Calculated properties

[LAK on r2SCAN geometries] amorphous In-Ga-Zn oxide (In:Ga:Zn = 10:1:1), O atom (bonded to 4 In; 3.53 Å from the defect) at interstitial H (charge +1; as a hydroxyl; nearest metals In at 2.6 Å, Ga at 2.7 Å, In at 2.7 Å, In at 3.3 Å and In at 3.4 Å) (remark: such values missed their lab check; a learned potential made the glass; includes a lasting rearrangement of the glass): C_Q(¹⁷O) = -2.55 MHz
[LAK on r2SCAN geometries] amorphous In-Ga-Zn oxide (In:Ga:Zn = 1:3:2), O atom (bonded to 1 In, 1 Ga and 1 Zn at 1.83 to 2.06 Å), defect-free, quenched sample 6 (remark: such values missed their lab check; a learned potential made the glass): C_Q(¹⁷O) = 5.52 MHz
[HSE06 on r2SCAN geometries] In-Ga-O in the amorphous phase (In:Ga at. ratio 1:5), O atom (bonded to 3 Ga; 3.61 Å from the defect) at interstitial H (charge -1; as a hydroxyl; nearest metals Ga at 2.3 Å, Ga at 2.6 Å, In at 2.7 Å, Ga at 2.8 Å and Ga at 3.1 Å) (remark: such values missed their lab check; a learned potential made the glass; metals trap two of the electrons, and in HSE06 such forms are almost never as stable as charge +1): C_Q(¹⁷O) = 6.20 MHz
[DFT (r2SCAN)] amorphous Ga₂O₃, O atom (bonded to 3 Ga; 3.05 Å from the defect) at an O vacancy (charge 0; the missing O was bonded to 2 Ga; nearest metals Ga at 1.4 Å, Ga at 1.6 Å, Ga at 2.7 Å, Ga at 3.6 Å and Ga at 3.6 Å) (remark: such values missed their lab check; a learned potential made the glass): C_Q(¹⁷O) = 3.84 MHz, ηQ = 0.51
[DFT (r2SCAN)] In-Ga-O in the amorphous phase (In:Ga at. ratio 1:2), O atom (bonded to 1 In and 2 Ga; 3.55 Å from the defect) at interstitial H (charge +1; as a hydroxyl; nearest metals Ga at 2.4 Å, In at 2.8 Å, Ga at 2.8 Å, In at 3.0 Å and Ga at 3.1 Å) (remark: such values missed their lab check; a learned potential made the glass): C_Q(¹⁷O) = 5.41 MHz, ηQ = 0.06
[r2SCAN with semicore states] In-Zn-O in the amorphous phase (In:Zn at. ratio 2:1), O atom (bonded to 4 In at 2.15 to 2.51 Å), defect-free, quenched sample 6 (remark: such values missed their lab check; a learned potential made the glass): C_Q(¹⁷O) = 2.45 MHz
[DFT (r2SCAN)] amorphous In-Ga-Zn oxide (In:Ga:Zn = 2:1:2), O atom (bonded to 2 In and 1 Ga; 3.70 Å from the defect) at an O vacancy holding one H (charge +1; as H on metal; the missing O was bonded to 1 Ga and 3 Zn; nearest metals Zn at 2.0 Å, Zn at 2.2 Å, Ga at 2.3 Å, Zn at 2.7 Å and Zn at 3.3 Å) (remark: such values missed their lab check; a learned potential made the glass): C_Q(¹⁷O) = 5.39 MHz, ηQ = 0.63
[LAK on r2SCAN geometries] Ga-Zn-O in the amorphous phase (Ga:Zn at. ratio 5:1), O atom (bonded to 3 Ga at 1.84 to 1.88 Å), defect-free, quenched sample 7 (remark: such values missed their lab check; a learned potential made the glass): C_Q(¹⁷O) = 5.02 MHz
[LAK on r2SCAN geometries] amorphous In-Ga-Zn oxide (In:Ga:Zn = 1:1:2), O atom (bonded to 2 In and 2 Zn; 3.38 Å from the defect) at an O vacancy (charge 0; the missing O was bonded to 2 In and 2 Zn; nearest metals Zn at 1.6 Å, In at 1.9 Å, In at 2.4 Å, Zn at 2.6 Å and Ga at 3.3 Å) (remark: such values missed their lab check; a learned potential made the glass; the sign means little, as η is near 1): C_Q(¹⁷O) = -1.70 MHz
[LAK on r2SCAN geometries] amorphous In-Zn oxide (In:Zn = 5:1), O atom (bonded to 4 In; 3.17 Å from the defect) at an O vacancy holding two H (charge +2; as one H on metal and a hydroxyl; the missing O was bonded to 3 In; nearest metals In at 2.0 Å, In at 2.1 Å, In at 2.3 Å, Zn at 3.4 Å and In at 3.6 Å) (remark: such values missed their lab check; a learned potential made the glass): C_Q(¹⁷O) = 1.61 MHz
[HSE06 on r2SCAN geometries] In-Zn-O in the amorphous phase (In:Zn at. ratio 1:2), O atom (bonded to 1 In and 3 Zn; 3.50 Å from the defect) at an O vacancy holding one H (charge -1; as H on metal; the missing O was bonded to 4 Zn; nearest metals Zn at 1.6 Å, Zn at 1.6 Å, Zn at 1.8 Å, Zn at 2.1 Å and Zn at 3.3 Å) (remark: such values missed their lab check; a learned potential made the glass; it may ionize in a larger cell; metals trap two of the electrons, and in HSE06 such forms are almost never as stable as charge +1): C_Q(¹⁷O) = 1.54 MHz
[DFT (r2SCAN)] amorphous InGaZnO₄, O atom (bonded to 2 In and 1 Ga; 3.41 Å from the defect) at an O vacancy with one H 4.0 Å away (charge -1; as H on metal; the missing O was bonded to 1 In, 1 Ga and 1 Zn; the metals nearest to the vacant site are Ga at 1.4 Å, In at 1.7 Å, Zn at 2.2 Å, Zn at 3.3 Å and In at 3.5 Å) (remark: such values missed their lab check; a learned potential made the glass; metals trap two of the electrons, and in HSE06 such forms are almost never as stable as charge +1): C_Q(¹⁷O) = 3.87 MHz, ηQ = 0.60
[HSE06 on r2SCAN geometries] non-crystalline In–Ga–Zn oxide with [In]:[Ga]:[Zn] = 3:2:1, O atom (bonded to 2 In and 1 Zn; to 3 In and 1 Zn without the defect; 3.74 Å from the defect) at an O vacancy (charge 0; the missing O was bonded to 1 In, 1 Ga and 1 Zn; nearest metals In at 1.8 Å, Ga at 2.5 Å, Zn at 2.6 Å, Zn at 2.7 Å and In at 3.3 Å) (remark: such values missed their lab check; a learned potential made the glass; it may ionize in a larger cell): C_Q(¹⁷O) = 3.19 MHz
[LAK on r2SCAN geometries] amorphous In-Ga-Zn oxide (In:Ga:Zn = 1:2:1), O atom (neighbours Ga at 1.86 Å (which has 5 O), Ga at 1.90 Å (4 O), Zn at 2.03 Å (5 O); 2.73 Å from the defect) at interstitial H (charge -1; as H on metal; nearest metals Ga at 1.6 Å, Ga at 1.8 Å, Ga at 2.8 Å, In at 3.0 Å and Ga at 3.2 Å) (remark: such values missed their lab check; a learned potential made the glass; usually not the lowest form at this charge): C_Q(¹⁷O) = 4.25 MHz, ηQ = 0.21
[r2SCAN with semicore states] amorphous In-Ga-Zn oxide (In:Ga:Zn = 3:1:1), O atom (bonded to 1 In and 2 Zn at 1.88 to 2.09 Å), defect-free, quenched sample 6 (remark: such values missed their lab check; a learned potential made the glass): C_Q(¹⁷O) = 4.58 MHz
[DFT (r2SCAN)] amorphous In2O3, O atom (bonded to 4 In; 1.74 Å from the defect) at interstitial H (charge +1; as a hydroxyl; nearest metals In at 2.6 Å, In at 2.6 Å, In at 2.6 Å, In at 2.7 Å and In at 2.8 Å) (remark: such values missed their lab check; a learned potential made the glass): C_Q(¹⁷O) = 2.44 MHz, ηQ = 0.54
[LAK on r2SCAN geometries] Ga-Zn-O in the amorphous phase (Ga:Zn at. ratio 1:5), O atom (bonded to 4 Zn; 3.51 Å from the defect) at an O vacancy (charge 0; the missing O was bonded to 4 Zn; nearest metals Zn at 1.5 Å, Zn at 1.5 Å, Zn at 1.9 Å, Zn at 2.4 Å and Zn at 3.4 Å) (remark: such values missed their lab check; a learned potential made the glass): C_Q(¹⁷O) = 2.90 MHz
[HSE06 on r2SCAN geometries] Ga-Zn-O in the amorphous phase (Ga:Zn at. ratio 2:1), O atom (bonded to 3 Ga; 3.85 Å from the defect) at an O vacancy (charge +2; the missing O was bonded to 2 Ga and 1 Zn; nearest metals Zn at 1.7 Å, Ga at 2.2 Å, Ga at 2.6 Å, Ga at 3.1 Å and Zn at 3.1 Å) (remark: such values missed their lab check; a learned potential made the glass; includes a lasting rearrangement of the glass): C_Q(¹⁷O) = 6.10 MHz
[r2SCAN with semicore states] amorphous In-Ga-Zn oxide (In:Ga:Zn = 4:1:1), O atom (bonded to 2 In and 1 Zn at 2.01 to 2.06 Å), defect-free, quenched sample 6 (remark: such values missed their lab check; a learned potential made the glass; the sign means little, as η is near 1): C_Q(¹⁷O) = -5.67 MHz